LiIr (P-6m2) by PBEsol + Boltzmann transport (remark: the same calculation in r2SCAN missed its lab check) → electron mean free path at 295 K, as ρλ over the phonon-limited resistivity (along a) 9.14 nm, electron mean free path at 295 K, as ρλ over the phonon-limited resistivity (along c) 6.02 nm, current-weighted electron mean free path at 295 K (along a) 9.86 nm, current-weighted electron mean free path at 295 K (along c) 9.42 nm
TiCr2 (Fd-3m) by RPBE + Boltzmann transport (remark: the same calculation in r2SCAN missed its lab check) → electron mean free path at 295 K, as ρλ over the phonon-limited resistivity 8.28 nm, current-weighted electron mean free path at 295 K 9.72 nm
α-diplatinum silicide by PBEsol + Boltzmann transport (remark: the same calculation in r2SCAN missed its lab check) → electron mean free path at 295 K, as ρλ over the phonon-limited resistivity (along a) 37.0 nm, electron mean free path at 295 K, as ρλ over the phonon-limited resistivity (along c) 18.4 nm, current-weighted electron mean free path at 295 K (along a) 40.9 nm, current-weighted electron mean free path at 295 K (along c) 28.5 nm
SrAg2Ge2 (I4/mmm) by r2SCAN + Boltzmann transport (remark: this method missed its lab check) → electron mean free path at 295 K, as ρλ over the phonon-limited resistivity (along a) 11.9 nm, electron mean free path at 295 K, as ρλ over the phonon-limited resistivity (along c) 13.3 nm, current-weighted electron mean free path at 295 K (along a) 12.6 nm, current-weighted electron mean free path at 295 K (along c) 13.6 nm
LiPdIn2 (Fm-3m) by PBEsol + Boltzmann transport (remark: the same calculation in r2SCAN missed its lab check) → electron mean free path at 295 K, as ρλ over the phonon-limited resistivity 12.3 nm, current-weighted electron mean free path at 295 K 13.4 nm
fluorite-type AuGa2 by r2SCAN + Boltzmann transport (remark: this method missed its lab check) → electron mean free path at 295 K, as ρλ over the phonon-limited resistivity 10.3 nm, current-weighted electron mean free path at 295 K 11.2 nm
Ti3B4 (Immm) by RPBE + Boltzmann transport (remark: the same calculation in r2SCAN missed its lab check) → electron mean free path at 295 K, as ρλ over the phonon-limited resistivity (along a) 9.88 nm, electron mean free path at 295 K, as ρλ over the phonon-limited resistivity (along b) 10.9 nm, electron mean free path at 295 K, as ρλ over the phonon-limited resistivity (along c) 10.7 nm, current-weighted electron mean free path at 295 K (along a) 11.2 nm, current-weighted electron mean free path at 295 K (along b) 11.9 nm, current-weighted electron mean free path at 295 K (along c) 11.5 nm
YRh2Si2 (I4/mmm) by PBEsol + Boltzmann transport (remark: the same calculation in r2SCAN missed its lab check) → electron mean free path at 295 K, as ρλ over the phonon-limited resistivity (along a) 8.13 nm, electron mean free path at 295 K, as ρλ over the phonon-limited resistivity (along c) 10.2 nm, current-weighted electron mean free path at 295 K (along a) 10.0 nm, current-weighted electron mean free path at 295 K (along c) 11.0 nm
Ru2B3 (P63/mmc) by PBEsol + Boltzmann transport (remark: the same calculation in r2SCAN missed its lab check) → electron mean free path at 295 K, as ρλ over the phonon-limited resistivity (along a) 30.5 nm, electron mean free path at 295 K, as ρλ over the phonon-limited resistivity (along c) 23.5 nm, current-weighted electron mean free path at 295 K (along a) 33.7 nm, current-weighted electron mean free path at 295 K (along c) 26.0 nm
delta-Ni2Al3 (P-3m1) by r2SCAN + Boltzmann transport (remark: this method missed its lab check) → electron mean free path at 295 K, as ρλ over the phonon-limited resistivity (along a) 28.1 nm, electron mean free path at 295 K, as ρλ over the phonon-limited resistivity (along c) 32.3 nm, current-weighted electron mean free path at 295 K (along a) 30.2 nm, current-weighted electron mean free path at 295 K (along c) 35.4 nm
YCu2Si2 (I4/mmm) by PBEsol + Boltzmann transport (remark: the same calculation in r2SCAN missed its lab check) → electron mean free path at 295 K, as ρλ over the phonon-limited resistivity (along a) 17.7 nm, electron mean free path at 295 K, as ρλ over the phonon-limited resistivity (along c) 15.4 nm, current-weighted electron mean free path at 295 K (along a) 18.7 nm, current-weighted electron mean free path at 295 K (along c) 16.4 nm
LaPd2Si2 (I4/mmm) by RPBE + Boltzmann transport (remark: the same calculation in r2SCAN missed its lab check) → electron mean free path at 295 K, as ρλ over the phonon-limited resistivity (along a) 5.86 nm, electron mean free path at 295 K, as ρλ over the phonon-limited resistivity (along c) 7.77 nm, current-weighted electron mean free path at 295 K (along a) 6.87 nm, current-weighted electron mean free path at 295 K (along c) 8.40 nm
YNi2Ge2 (I4/mmm) by r2SCAN with spin–orbit coupling + Boltzmann transport (remark: the same calculation in r2SCAN missed its lab check) → electron mean free path at 295 K, as ρλ over the phonon-limited resistivity (along a) 4.23 nm, electron mean free path at 295 K, as ρλ over the phonon-limited resistivity (along c) 6.18 nm, current-weighted electron mean free path at 295 K (along a) 5.65 nm, current-weighted electron mean free path at 295 K (along c) 7.02 nm
PdCd (P4/mmm) by PBEsol + Boltzmann transport (remark: the same calculation in r2SCAN missed its lab check) → electron mean free path at 295 K, as ρλ over the phonon-limited resistivity (along a) 35.9 nm, electron mean free path at 295 K, as ρλ over the phonon-limited resistivity (along c) 39.7 nm, current-weighted electron mean free path at 295 K (along a) 38.8 nm, current-weighted electron mean free path at 295 K (along c) 40.9 nm
B19 WIr (Pmma) by r2SCAN + Boltzmann transport (remark: this method missed its lab check) → electron mean free path at 295 K, as ρλ over the phonon-limited resistivity (along a) 5.89 nm, electron mean free path at 295 K, as ρλ over the phonon-limited resistivity (along b) 5.93 nm, electron mean free path at 295 K, as ρλ over the phonon-limited resistivity (along c) 8.02 nm, current-weighted electron mean free path at 295 K (along a) 7.34 nm, current-weighted electron mean free path at 295 K (along b) 7.13 nm, current-weighted electron mean free path at 295 K (along c) 8.99 nm
HfIr3 (Pm-3m) by r2SCAN + Boltzmann transport (remark: this method missed its lab check) → electron mean free path at 295 K, as ρλ over the phonon-limited resistivity 8.02 nm, current-weighted electron mean free path at 295 K 10.2 nm
AlB2-type niobium diboride by PBEsol + Boltzmann transport (remark: the same calculation in r2SCAN missed its lab check) → electron mean free path at 295 K, as ρλ over the phonon-limited resistivity (along a) 7.25 nm, electron mean free path at 295 K, as ρλ over the phonon-limited resistivity (along c) 7.10 nm, current-weighted electron mean free path at 295 K (along a) 7.92 nm, current-weighted electron mean free path at 295 K (along c) 7.80 nm
Heusler LiAg2In by r2SCAN + Boltzmann transport (remark: this method missed its lab check) → electron mean free path at 295 K, as ρλ over the phonon-limited resistivity 13.0 nm, current-weighted electron mean free path at 295 K 13.6 nm
δ-Pd2Al3 (P-3m1) by r2SCAN with spin–orbit coupling + Boltzmann transport (remark: the same calculation in r2SCAN missed its lab check) → electron mean free path at 295 K, as ρλ over the phonon-limited resistivity (along a) 23.0 nm, electron mean free path at 295 K, as ρλ over the phonon-limited resistivity (along c) 25.0 nm, current-weighted electron mean free path at 295 K (along a) 24.7 nm, current-weighted electron mean free path at 295 K (along c) 27.4 nm
H-phase Ti2AlC by RPBE + Boltzmann transport (remark: the same calculation in r2SCAN missed its lab check) → electron mean free path at 295 K, as ρλ over the phonon-limited resistivity (along a) 14.1 nm, electron mean free path at 295 K, as ρλ over the phonon-limited resistivity (along c) 15.2 nm, current-weighted electron mean free path at 295 K (along a) 14.7 nm, current-weighted electron mean free path at 295 K (along c) 15.6 nm
YMgCu4 (F-43m) by r2SCAN + Boltzmann transport (remark: this method missed its lab check) → electron mean free path at 295 K, as ρλ over the phonon-limited resistivity 9.91 nm, current-weighted electron mean free path at 295 K 10.7 nm
AuAl (P21/m) by r2SCAN with spin–orbit coupling + Boltzmann transport (remark: the same calculation in r2SCAN missed its lab check) → electron mean free path at 295 K, as ρλ over the phonon-limited resistivity (xx, along a) 9.50 nm, electron mean free path at 295 K, as ρλ over the phonon-limited resistivity (yy, along b) 9.28 nm, electron mean free path at 295 K, as ρλ over the phonon-limited resistivity (zz) 10.9 nm, current-weighted electron mean free path at 295 K (xx, along a) 9.95 nm, current-weighted electron mean free path at 295 K (yy, along b) 10.7 nm, current-weighted electron mean free path at 295 K (zz) 12.2 nm